Within r2SCAN meta-GGA, F on O's site next to Ga on Sn's site in rutile SnO2 (P42/mnm) (in its lowest form at each charge) (remark: not checked against measurements) is found to have a lowest principal value of the elastic dipole (positive if it expands the crystal) (charge 0) of -9.5 eV, a middle principal value of the elastic dipole (positive if it expands the crystal) (charge 0) of -6.9 eV and a highest principal value of the elastic dipole (positive if it expands the crystal) (charge 0) of -0.2 eV.

Within rev-vdW-DF2, an adlayer of NH2 on Ir(100) (1.19 nm² cell) (remark: the surface itself rearranges; a forced packing, past saturation) is found to have a work function (14.3 per nm²) of 2.76 eV and a mean Bader charge per adsorbate (14.3 per nm²) of -0.31 e.

Within PBEsol ΔSCF on r²SCAN+rVV10 geometries, a C atom (bonded to 3 H and C; one of 3 alike) of intact adsorbed Ta(NtBu)(NMe2)3 on hydroxylated α-Al2O3(0001), with 15.3 bridging OH per nm² (coverage 0.73 per nm²) (remark: its lab check passed, but had no case like this) is found to have a core-level C 1s binding energy (from the vacuum level of the adsorbate-free surface, calibrated to one measured line) of 288.85 eV.

Within PBE0-D3(BJ)/SMD//B3LYP-D4, the aqueous oxidation of the Si-Sb bond of SiF3-SbH2 (a cluster model of antimony-doped silicon) by peracetic acid (3 further explicit waters, etchant at 1 mol/L, multistep oxidation) (remark: this method missed its lab check) is found to have a Gibbs energy barrier at 25 °C (largest rise from the reactants or any minimum reached first) of 42.1 kJ/mol and a log10 of the Eyring rate per bond in s⁻¹ (25 °C, 1 mol/L of etchant) of 5.4.

Within HSE06 hybrid DFT, Os_Mg in MgO (charge +1, spin 1/2, about D4h symmetry) is found to have a net spin on all the Mg atoms of 0.01 electrons, a net spin on all the O atoms of 0.21 electrons and a net spin on all the Os atoms of 0.78 electrons.

The reaction Hf-O + H2O → Hf-OH + H-O of one molecule with one Hf-O bond in amorphous-phase La₂Hf₂O₇ (at one 2.03 Å bond picked for a low transition state, with the attacked Hf bonded to 6 O, and the leaving O to 1 Hf and 3 La at angles of 87°, 95° and 96° to the bond, before the molecule comes) was studied in r²SCAN+rVV10 (remark: a learned potential made the glass), where its Bader charge of the attacked Hf equals 2.57 e and its Bader charge of the leaving O equals -1.36 e.

Within HSE06 ΔSCF on r²SCAN+rVV10 geometries, a surface As atom (bonded to 2 Ga and In, and to Hf of the adsorbate; 0.5 Å below the adsorbate-free surface's top heavy atom) beside intact adsorbed HfCl4 on clean In₀.₅Ga₀.₅As(110) slab (surface coverage 0.69 nm⁻²) (remark: its lab check passed, but had no case like this; the alloy is an ordered stand-in; its calibration, in a metal, may not carry over) is found to have a core-level As 3d5/2 binding energy (from the vacuum level of the adsorbate-free surface, calibrated to one measured line) of 45.80 eV.

A surface Hf atom (bonded to 3 O and 4 F, and to C of the adsorbate; 2.2 Å below the adsorbate-free surface's top heavy atom) beside intact adsorbed AlMe3 on fluorinated monoclinic HfO2(-111), with 18.3 F per nm² (coverage 0.76 per nm²) was studied in PBEsol ΔSCF on r²SCAN+rVV10 geometries (remark: its lab check passed, but had no case like this; the surface is metastable, as it has a lower form; partly dissociated, with a bond stretched by over 18%; at best metastable, as a reacted form is lower; a bond of the surface opens; less sure, as electrons probably drifted into a level that the hole pulls down; less sure for a transition metal in a compound), where its core-level Hf 4f7/2 binding-energy shift (relative to the substrate's own line) equals 0.56 eV.

One He atom in amorphous MgAl2O4 was studied in r²SCAN on r²SCAN+rVV10 geometries (remark: not checked against measurements; a learned potential made the glass), where its solution energy at the lowest site (from the free gas, negative if bound, median over 5 cells) equals 0.23 eV.

Fe_N in NW₂ (I4₁/amd) was studied in PBEsol on r²SCAN geometries (remark: not checked against measurements; the host's order may not be its lowest), where its solution energy (against bulk Fe and N2) equals 4.52 eV.

Within r²SCAN-D4/SMD//B3LYP-D4, the reaction of aqueous H₂PO₄⁻ with the arsenic-doped oxide model cluster Si(OH)₃-OAs(OH)₂ that breaks the Si–O bond (3 additional explicit water molecules, 1 M etchant, associative mechanism) (remark: this method missed its lab check) is found to have a Gibbs energy barrier at 25 °C (largest rise from the reactants or any minimum reached first) of 47.9 kJ/mol and a log10 of the Eyring rate per bond in s⁻¹ (25 °C, 1 mol/L of etchant) of 4.4.

The reaction La(dmae)2* + F* → La vacancy + LaF(dmae)2(g) (dmae = 2-dimethylaminoethoxide) at a top La atom (originally bonded to 9 F) on (0001) LaF₃ (lateral cell area of 1.33 nm²) was studied in RPBE//r²SCAN+rVV10 (remark: not checked against measurements; a state may be metastable; crowded by its periodic images), where its desorption energy of the etch product equals 2.09 eV.

Within rev-vdW-DF2//r²SCAN+rVV10, the etch step *TiF + *F → TiF2(g) (the Ti is an adatom, and takes F from the terrace) on Ti(0001) at a terrace loading of 3.4 F/nm² (lateral cell area of 1.19 nm²) (remark: not checked against measurements; its electronic state is in doubt; r2SCAN+rVV10's magnetism here may be an artefact) is found to have an activation barrier of 0.54 eV and a reverse barrier (from the adsorbed products) of 0.34 eV.

Within DFT (PBEsol), the band of the Si-C stretch of CH3 bonded to Si (mixed with the rock of CH3 bonded to Si; the higher in wavenumber of 2 such; one mode per cell) at the reacting site after the step SiMe3* → SiMe2* + Me* (earlier: SiMe3(NMe2) dissociates at its bond to NMe2) on bare Ru(0001) surface (lateral cell size 1.0 nm²) (remark: the product may have lower forms) is found to have a mean length of the stretching bonds of 1.896 Å.

a BaTiO₃/BaZrO₃ superlattice (perovskite structure, (110) orientation) (3 and 1 cation planes in turn, stress-free, space group Pmm2, pseudocubic axes a ≤ b) was studied in r²SCAN+rVV10 (remark: not checked against measurements; the cell is polar, so this may be a frozen ferroelectric's response), where its ionic polarization from formal charges equals 20.4 μC/cm².

Ti_Ni in Ni₃Si (Pm-3m) was studied in PBEsol on r²SCAN geometries (remark: not checked against measurements), where its solution energy (against bulk Ti and bulk Ni) equals -0.02 eV.

The Hᵢ–Ti_Al complex in AlN (charge -2, spin 1, about Cs symmetry, nucleus: Ti with 1 H at 1.76 Å and 4 N at 2.11 to 2.19 Å, part of the defect and with the most spin) was studied in r²SCAN on HSE06 geometries (remark: not checked against measurements), where its quadrupole coupling eQVzz/h of ⁴⁷Ti equals -35.5 MHz.

Within LAK on r²SCAN geometries, an In atom (neighbours O at 2.07, 2.15, 2.19, 2.19, 2.20 and 2.48 Å; nearest metal Zn at 2.91 Å; 5.59 Å from the defect) at an O vacancy with one H 2.7 Å away (charge 0; as H on metal; the missing O was bonded to 2 In and 2 Zn; the metals nearest to the vacant site are In at 2.0 Å, Zn at 2.0 Å, In at 2.2 Å, Zn at 2.7 Å and Ga at 3.6 Å) in amorphous 5:1:6 indium-gallium-zinc oxide (remark: a learned potential made the glass; this form is never the stable one in HSE06) is found to have a net s spin on the atom (in its PAW sphere) of 0.001 electrons, a net p spin on the atom (in its PAW sphere) of 0.002 electrons and a net d spin on the atom (in its PAW sphere) of 0.001 electrons.

Within r²SCAN ΔSCF on r²SCAN+rVV10 geometries, a surface Ta atom (bonded to 5 O, and to O of the adsorbate; 3.8 Å below the adsorbate-free surface's top heavy atom) beside intact adsorbed MeOH on amorphous Ta2O5 with 4.7 OH per nm² (coverage 0.79 per nm²) (remark: its lab check passed, but had no case like this; one small patch, and a learned potential made the glass; the surface is metastable, as it has a lower form; less sure for a transition metal in a compound) is found to have a core-level Ta 4f7/2 binding-energy shift (relative to the substrate's own line) of -0.21 eV, an initial-state part of the Ta 4f7/2 shift (relative to the substrate's own line) of -0.22 eV and a final-state (screening) part of the Ta 4f7/2 shift (relative to the substrate's own line) of 0.01 eV.

Within PBE0-D3(BJ), the gas-phase reaction CrCp2 + HF → CrCpF + CpH (remark: not checked against measurements; a ground state's spin is unsure) is found to have a reaction entropy at 298 K and 1 bar of 68 J/(mol K).

An N atom (bonded to 1 Si at 1.79 Å and 3 Ga at 1.98 to 2.03 Å; bonded to the added Si; 1.5 Å into the GaN from the interface at the Ga face (0001) of GaN) at a Ga dangling bond (backed by three N) with Si in place of the Ga (charge +1; spin moment 1 μB; 1.0 Å into the GaN from the interface at the Ga face (0001) of GaN) in a stack of Al2SiO5 on GaN(0001) was studied in HSE06 ΔSCF (remark: atoms' shifts narrowly missed their lab check; one small model of the interface; the mean of any spin-split line), where its core-level N 1s binding-energy shift (relative to the same atom without the defect) equals 1.15 eV.

The band of the rock of CH3 bonded to Si (mixed with the antisymmetric Si-C stretch of CH3 bonded to Si; the 3rd highest in wavenumber of 3 such; 2 modes per cell) at the reacting site before the step O-SiMe3* + Si2Cl6 → O-Si(SiCl3)Cl2* + SiMe3Cl (earlier: SiMe3(NMe2) binds at O-H and loses NMe2 as HNMe2; SiCl3 = trichlorosilyl) on SiO₂(101) (α-cristobalite, 4.9 single silanols/nm²) (lateral cell size 1.6 nm²) was studied in DFT (PBEsol) (remark: not checked against measurements; less sure, as it couples to atoms that were held), where its infrared intensity (per cell, field normal to the surface) equals 0.0 km/mol.

Mg on Ga's site next to a vacancy of As in zinc-blende GaAs (F-43m) (in its lowest form at each charge) was studied in HSE06 hybrid DFT, where its relaxation volume (charge -1, Fermi level at the valence band top) equals -16.8 Å³, its relaxation volume (charge -1, Fermi level at the conduction band bottom) equals -35.5 Å³, its slope of the formation energy with tensile biaxial strain in the (001) plane (charge -1, Fermi level at the valence band top, minimum over orientations) equals 55 meV/%, its slope of the formation energy with tensile biaxial strain in the (001) plane (charge -1, Fermi level at the valence band top, maximum over orientations) equals 151 meV/%, its slope of the formation energy with tensile strain under uniaxial stress along [110] (charge -1, Fermi level at the valence band top, minimum over orientations) equals 0 meV/% and its slope of the formation energy with tensile strain under uniaxial stress along [110] (charge -1, Fermi level at the valence band top, maximum over orientations) equals 92 meV/%.

SiMe3Cl adsorbed on fluorinated anatase TiO2(001), with 4.7 terminal F per nm² (intact molecule, surface coverage 0.78 nm^-2) was studied in ωB97M-V//r²SCAN+rVV10 (remark: not checked against measurements; the real surface's reconstruction is left out; at best metastable, as a reacted form is lower in r2SCAN+rVV10), where its adsorption energy (negative if bound) equals -0.54 eV.